## monoclinic Sr2HoSbO6 [P21/c]
DFT-r2SCAN results
volume: 14 A^3/atom